compound & space group & theory & remark & enthalpy of mixing ΔH$_{mix}$ from the P4/nmm end members VCuAs and VReAs [meV atom⁻¹] \\
\hline
V$_{2}$ReCuAs$_{2}$ & Imma, orthorhombic & HSEsol & doubtful: the cell and its end members may not have kept one structure & -75.20 \\